Ac₂Ga₂Te (space group R3̄m) / r²SCAN+rVV10 / average volume per atom: 30.6 Å3/atom